Simulation summary

At the r2SCAN+rVV10 level, the etch step (*O)3Si(OH) + HF(g) + MeOH(g) → (*O)3SiF + CH3OH(g) + H2O(g) (HF replacing OH, with MeOH as the proton's relay) on amorphous SiO<sub>2</sub> with an OH coverage of 4.1 nm⁻² (initial d(Si–O) = 1.59, 1.61, 1.64, 1.65 Å at one Si site, 1.45 nm² supercell) (remark: one patch of a glass that a learned potential made; one site of one small amorphous model; the surface is metastable, as it has a lower form) shows a new Si–F bond length in the product of 1.56 Å.
According to r2SCAN+rVV10, the etch step (*Si)3Si• + SF6(g) → (*Si)3SiF + SF5(g) (the dangling bond taking F from SF6) on (111) surface of silicon with one F atop every top-layer Si atom (surface unit cell of 1.15 nm²) has a new Si–F bond length in the product of 1.60 Å.
At the r2SCAN+rVV10 level, the etch step F(g) → F (on its neighbour Si), with none of the surface's bonds parted (the first reaction of F• near the Ge-Si back bond of (*Si)2(*SiF)GeF) on Si<sub>0.5</sub>Ge<sub>0.5</sub>(100)-(2×1), with one F on each dimer atom (at a site where one Si atom starts bonded to Si at 2.35, Ge at 2.39, Ge at 2.40, Ge at 2.40 Å, 1.22 nm² cell) (remark: its electronic state is in doubt; one random arrangement of the alloy) shows a new Si–F bond length in the product of 1.64 Å.
According to r2SCAN+rVV10, the etch step (*N)2SiF2 + CHF3(g) → (*N)SiF3 + *N(CHF2) (CHF3 breaking the Si-N back bond; once the site has reacted with 1 HF) on F/NH-terminated a-Si<sub>3</sub>N<sub>4</sub> (4.3 F/nm², 4.3 NH/nm²) (cleavage of the 1.72 Å bond of the Si initially coordinated by F at 1.58 and 1.58 Å and N at 1.72 and 1.74 Å, cell area 1.16 nm²) (remark: its edge-sharing tetrahedra may be unusually reactive; one patch of a glass that a learned potential made; one site of one small amorphous model; the surface is metastable, as it has a lower form) has a new Si-F bond length in the product of 1.57 Å and a new N-C bond length in the product of 1.42 Å.